Computed values

isolated neutral Y–Zr atom pair, lowest electronic state found, classical scattering by the repulsive part of the potential, by centre-of-mass energy | scalar-relativistic r2SCAN (remark: not checked against measurements) | σMT(E = 100 eV): 4.89 Å² | σMT(E = 300 eV): 3.10 Å² | σMT(E = 1000 eV): 1.66 Å² | σMT(E = 3000 eV): 0.859 Å²
bare Ru(0001), HfI4 adsorbed on a full inhibitor layer of trimethoxy(propyl)silane (bound by Si(nPr)(OMe)3 → SiC6H15O3* + ½ H2; 1.9 per nm²), 1.57 nm² cell | optB88-vdW//r2SCAN+rVV10 (remark: not checked against measurements) | molecular adsorption energy (negative if bound): -0.85 eV
dissociation of CoCl(CO)⁺ into CoCl⁺ and CO in the gas phase | ωB97M-V//ωB97X-D3(BJ) (remark: not checked against measurements) | fragmentation energy at 0 K: 1.55 eV
the gas-phase dissociative ionization e⁻ + Si(CH2tBu)(OMe)3 → Si(CH2tBu)(OMe)2 + OCH3⁺ (rearranged) + 2 e⁻ | ωB97M-V//ωB97X-D3(BJ) (remark: not checked against measurements) | thermodynamic energy threshold E_thr at 0 K: 12.46 eV
EtI adsorbed on hydroxylated anatase TiO2(001), with 4.7 terminal OH per nm², coverage 0.78 per nm², intact | RPBE-D3//r2SCAN+rVV10 (remark: not checked against measurements; the real surface's reconstruction is left out) | adsorption energy, defined as E(adsorbate/surface) − E(surface) − E(free adsorbate): -0.48 eV
amorphous InGaZnO₄, H atom (of a hydroxyl; nearest O at 0.971 and 1.96 Å; its O has Ga at 2.02 Å (which has 5 O), Ga at 2.08 Å (4 O), Zn at 2.10 Å (5 O)) at an O vacancy holding two H (charge +2; as one H on metal and a hydroxyl; the missing O was bonded to 1 In and 2 Ga; nearest metals Ga at 1.9 Å, Ga at 2.1 Å, In at 2.3 Å, Zn at 2.9 Å and Zn at 3.1 Å) | r²SCAN (remark: such values missed their lab check, which had only other elements; a learned potential made the glass; includes a lasting rearrangement of the glass) | ²H quadrupolar coupling constant (C_Q): 0.277 MHz | asymmetry parameter of the nuclear quadrupole interaction: 0.04
aniline adsorbed on AlN(0001), with NH2 on three in four of the top Al atoms and NH3 on the rest, coverage 1.00 per nm², intact | RPBE-D3//r2SCAN+rVV10 (remark: not checked against measurements; the slab has an unscreened polarization field) | adsorption energy, defined as E(adsorbate/surface) − E(surface) − E(free adsorbate): -0.66 eV
reaction Ir(hfac)* → Ir(CF3C(O)CC(CF3)O)* + H* on Ir(211), hfac: hexafluoroacetylacetonate | harmonic transition-state theory on rev-vdW-DF2 (remark: this method missed its lab check on barriers) | 200 °C forward rate constant, log10(k/s⁻¹): 7.9 | 300 °C forward rate constant, log10(k/s⁻¹): 8.9 | 400 °C forward rate constant, log10(k/s⁻¹): 9.6 | common logarithm of the rate constant of the back reaction in s⁻¹ per site, at 300 °C and unit coverages: 5.5
Sb-substituted SiGe (F-43m, 0.926% Sb occupancy on the Si site, 2.2×10²⁰ cm⁻³), ordered alloy, periodic array of neutral dopants, at the undoped r2SCAN lattice, no spin-orbit coupling | LAK on r2SCAN geometries (remark: not checked against measurements) | electron–dopant scattering potential (rms matrix element × cell volume) for states 0.38 Å⁻¹ apart and 0.00 eV from the band edge: 15 eV Å³
Si(110) with one H on each top Si atom, etch step (*Si)(*SiH)SiF2 + F(g) → (*SiH)SiF3 + *Si• (F• breaking the Si-Si back bond; once the site has reacted with 1 HF), 1.25 nm² cell | r2SCAN+rVV10 (remark: this method missed its lab check on barriers; no saddle was found; semilocal DFT tends to lower or remove radicals' barriers) | activation energy from the initial state: 0.00 eV
reaction Mo((CH3)3CN)2(N(CH3)2)2* → Mo((CH3)3CN)(N(CH3)2)2* + (CH3)3CN* on Mo(110) precovered with 4.6 NH per nm², 1.75 nm² cell | RPBE//rev-vdW-DF2 | apparent activation energy relative to the gas-phase reactant: 1.47 eV | ΔETS relative to the clean surface (gas-phase reference for both): 1.69 eV
a-InGaZnO (In:Ga:Zn = 1:3:2), O atom (neighbours Zn at 1.93 Å (which has 4 O), In at 2.10 Å (5 O), In at 2.20 Å (6 O); 2.71 Å from the defect) at an O vacancy (charge +1; the missing O was bonded to 1 In, 1 Ga and 1 Zn; nearest metals In at 2.3 Å, Zn at 2.3 Å, Ga at 2.6 Å, Zn at 3.2 Å and Ga at 3.6 Å) | LAK on r2SCAN geometries (remark: not checked against measurements; a learned potential made the glass; it may ionize in a larger cell; this form is never the stable one in HSE06) | oxygen-17 isotropic hyperfine coupling (HFC): -59.9 MHz | ¹⁷O hyperfine principal value (smallest in magnitude): -49.3 MHz | intermediate-magnitude principal component of the oxygen-17 hyperfine interaction: -49.7 MHz | principal ¹⁷O hyperfine coupling constant of largest magnitude: -80.6 MHz